Computed values

Formula; Space group; System; Functional; Remark; Result
BiSnSe2Br; C2/m; -; hybrid DFT (HSE06); -; "calculated least direct gap 1.02 eV; calculated band gap with spin-orbit coupling 0.23 eV"
FeNi15Sb4; P4/mmm; -; DFT (r2SCAN); -; calculated band gap 0.00 eV
InAlP2; P-4m2; Ni_i; the study of a defect (r2SCAN, against HSE06's band edges); -; "defect's formation energy in mid-gap, under the growth that favours it 1.53 eV; interstitial's formation energy in mid-gap, from its element 1.06 eV"
Cu16InAl15Se16S16; C2; -; r2SCANh; -; volume 20.1 Å³/atom
LaAg2Al2; P4/nmm; -; DFT (r2SCAN); -; formation energy -0.38 eV/atom
monoclinic aluminum orthoniobate; -; gap: HSE06; the Bethe-Salpeter equation (on r2SCAN's bands, from HSE06's gap); -; photon energy of the first bright exciton (counted from HSE06's gap) 4.30 eV
Mn5Ga2Al; I4/mmm; -; DFT (r2SCAN); -; bulk modulus 72 GPa
Cd15AuO8Te8; P1; -; hybrid DFT (HSE06); -; calculated band gap 0.57 eV
Ti3SnC2; P63/mmc; (10-10) surface; DFT-LDA; -; work function 4.18 eV
PbSnTe2; R-3m; -; HSE06 with spin-orbit coupling; -; "excess of the least direct gap over the band gap by HSE06 with spin-orbit coupling 0.00 eV; narrowing of HSE06's band gap by spin-orbit coupling 0.60 eV"
Ruddlesden-Popper Ba2SnO4; I4/mmm; -; DFT (r2SCAN); -; "elongation of the equilibrium shape 1; flatness of the equilibrium shape 1.6; share of the equilibrium shape on its main form of face 46 %; mean surface energy of the equilibrium shape 0.80 J/m²; formation energy of a 5 nm particle -2.495 eV per atom; sphericity of the equilibrium shape 0.85"
Ca3CuNi4(SO4)8; P-1; -; r2SCAN+U; the magnetic order is undecided; "largest atomic moment 1.73 μB; magnetisation 0.00 T; lead of parallel spins over the best other order -8 meV per magnetic atom"